Computed values

Q: What does r²SCAN+U give for rhombohedral Tl2CoGeO6 [R3]?
A: The field gradient Vzz (Co) is 9.55 ×10²¹ V/m², the field gradient's asymmetry (Co) is 0.00, the quadrupole coupling size (Co) is 96.9 MHz, the highest NQR line (Co) is 20.8 MHz, the field gradient Vzz (Ge) is 0.47 ×10²¹ V/m² and the field gradient's asymmetry (Ge) is 0.01.

Task: estimate the r2SCAN meta-GGA result for tetragonal SrNiAuSn2 [P4/nmm].
Answer: field gradient Vzz (Sr) 0.75 ×10²¹ V/m², field gradient's asymmetry (Sr) 0.00, quadrupole coupling size (Sr) 5.52 MHz, highest NQR line (Sr) 0.919 MHz, field gradient Vzz (Ni) -1.92 ×10²¹ V/m² and field gradient's asymmetry (Ni) 0.00